DFT results

formula	space group	theory	result
rubidium potassium gold oxide (RbK2AuO2)	Pnnm	r2SCAN shifted to the HSE06 gap	refractive index at 589 nm (along a) 1.91; refractive index at 589 nm (along b) 1.93; refractive index at 589 nm (along c) 1.82
aluminum niobate	C2/m	r2SCAN shifted to the HSE06 gap	refractive index at 589 nm (along b) 1.96; refractive index at 589 nm (at 4° from a) 2.04; refractive index at 589 nm (nearly perpendicular to the ab plane) 2.07
SrBaNF	R3m	r2SCAN shifted to the HSE06 gap	refractive index at 589 nm (across c) 2.38; refractive index at 589 nm (along c) 2.25
rubidium cadmium chloride (Rb2Cd3Cl8)	C2/m	r2SCAN+rVV10 shifted to the HSE06 gap	refractive index at 589 nm (along a) 1.70; refractive index at 589 nm (perpendicular to the ab plane) 1.71; refractive index at 589 nm (along b) 1.71
lithium chromium bromide (LiCrBr4)	P2/m	r2SCAN+U+rVV10 shifted to the HSE06 gap	refractive index at 589 nm (at 34° from a) 2.18; refractive index at 589 nm (at 34° from c) 2.22; refractive index at 589 nm (along b) 2.25
PtSiS	Pca2_1	r2SCAN shifted to the HSE06 gap	refractive index at 589 nm (along a) 4.23; refractive index at 589 nm (along b) 4.26; refractive index at 589 nm (along c) 4.21
lanthanum vanadium selenide (LaVSe4)	P-1	r2SCAN+rVV10 shifted to the HSE06 gap	refractive index at 589 nm (nearly perpendicular to the ab plane) 3.11; refractive index at 589 nm (at 14° from a) 3.46; refractive index at 589 nm (at 10° from b) 3.77
C6H4N4O2Zn	P212121	r2SCAN+rVV10 shifted to the HSE06 gap	refractive index at 589 nm (along a) 1.70; refractive index at 589 nm (along b) 1.67; refractive index at 589 nm (along c) 2.10
potassium yttrium copper bromide (KYCuBr6)	C2	r2SCAN+rVV10 shifted to the HSE06 gap	refractive index at 589 nm (at 41° from c) 1.83; refractive index at 589 nm (at 47° from a) 1.99; refractive index at 589 nm (along b) 2.10
MgSnTe2	P3m1	r2SCAN+rVV10 shifted to the HSE06 gap	refractive index at 589 nm (across c) 4.11; refractive index at 589 nm (along c) 3.68
PoCl3F	C2/m	r2SCAN+rVV10 shifted to the HSE06 gap	refractive index at 589 nm (at 27° from a) 1.96; refractive index at 589 nm (at 53° from c) 2.03; refractive index at 589 nm (along b) 2.33
rubidium silver thorium chloride (RbAgThCl6)	P-31c	r2SCAN+rVV10 shifted to the HSE06 gap	refractive index at 589 nm (across c) 1.70; refractive index at 589 nm (along c) 1.68
RuBiSbO6	P-31c	r2SCAN shifted to the HSE06 gap	refractive index at 589 nm (across c) 2.34; refractive index at 589 nm (along c) 2.56
copper niobium sulfide (CuNbS3)	Pnma	r2SCAN shifted to the HSE06 gap	refractive index at 589 nm (along a) 3.04; refractive index at 589 nm (along b) 3.77; refractive index at 589 nm (along c) 3.67
C8H6N2O3	P2_1/c	r2SCAN+rVV10 shifted to the HSE06 gap	refractive index at 589 nm (at 17° from a) 1.62; refractive index at 589 nm (along b) 2.08; refractive index at 589 nm (at 20° from c) 2.31
CsNaNbBr6	P-31c	r2SCAN+rVV10 shifted to the HSE06 gap	refractive index at 589 nm (across c) 1.81; refractive index at 589 nm (along c) 1.85
barium terbium oxide (BaTb2O4)	Pnma	r2SCAN shifted to the HSE06 gap	refractive index at 589 nm (along a) 1.98; refractive index at 589 nm (along b) 2.01; refractive index at 589 nm (along c) 1.99
sodium cadmium oxide (Na2Cd3O4)	C2/m	r2SCAN shifted to the HSE06 gap	refractive index at 589 nm (at 44° from c) 2.19; refractive index at 589 nm (along b) 2.31; refractive index at 589 nm (at 12° from a) 2.33
RuAsTe	P21/c	r2SCAN shifted to the HSE06 gap	refractive index at 589 nm (along b) 4.86; refractive index at 589 nm (at 46° from a) 4.94; refractive index at 589 nm (at 22° from c) 5.45
CmIrH6	R-3m	r2SCAN shifted to the HSE06 gap	refractive index at 589 nm (across c) 2.70; refractive index at 589 nm (along c) 2.76
HgLiSBr	Pmma	r2SCAN+rVV10 shifted to the HSE06 gap	refractive index at 589 nm (along a) 2.23; refractive index at 589 nm (along b) 1.96; refractive index at 589 nm (along c) 2.23
calcium plutonium vanadium oxide (CaPuV2O8)	I-4m2	r2SCAN shifted to the HSE06 gap	refractive index at 589 nm (across c) 2.09; refractive index at 589 nm (along c) 2.28
C4H4CuN2O4Re	P2_1/c	r2SCAN+rVV10 shifted to the HSE06 gap	refractive index at 589 nm (at 11° from c) 1.99; refractive index at 589 nm (along b) 2.05; refractive index at 589 nm (at 47° from a) 2.43
lithium manganese oxide (Li4Mn3O7)	P-1	r2SCAN+U shifted to the HSE06 gap	refractive index at 589 nm (at 32° from a) 2.07; refractive index at 589 nm (at 22° from b) 2.20; refractive index at 589 nm (at 32° from c) 2.33
AcSeCl	Pnma	r2SCAN+rVV10 shifted to the HSE06 gap	refractive index at 589 nm (along a) 2.45; refractive index at 589 nm (along b) 2.47; refractive index at 589 nm (along c) 2.39
NaFeCmWO6	P2_1	r2SCAN+U shifted to the HSE06 gap	refractive index at 589 nm (at 26° from a) 2.34; refractive index at 589 nm (along b) 2.40; refractive index at 589 nm (at 25° from c) 2.42
palladium zirconium sulfide (PdZr2S4)	Cm	r2SCAN shifted to the HSE06 gap	refractive index at 589 nm (at 14° from c) 3.72; refractive index at 589 nm (along b) 3.77; refractive index at 589 nm (at 41° from a) 4.02
LiAcCl4	I41/a	r2SCAN+rVV10 shifted to the HSE06 gap	refractive index at 589 nm (across c) 1.78; refractive index at 589 nm (along c) 1.80
yttrium iridium hydride (YIrH6)	R-3m	r2SCAN shifted to the HSE06 gap+SOC	refractive index at 589 nm (across c) 2.61; refractive index at 589 nm (along c) 2.68
CrSbO4	I41md	r2SCAN+U shifted to the HSE06 gap	refractive index at 589 nm (across c) 2.05; refractive index at 589 nm (along c) 2.20
C8H8BrN3O2S	P-1	r2SCAN+rVV10 shifted to the HSE06 gap	refractive index at 589 nm (at 42° from a) 1.66; refractive index at 589 nm (at 48° from b) 1.92; refractive index at 589 nm (at 47° from b) 2.03
sodium lithium cobalt oxide (NaLiCoO3)	C2/c	r2SCAN+U shifted to the HSE06 gap	refractive index at 589 nm (at 44° from a) 2.31; refractive index at 589 nm (along b) 2.56; refractive index at 589 nm (at 32° from c) 2.79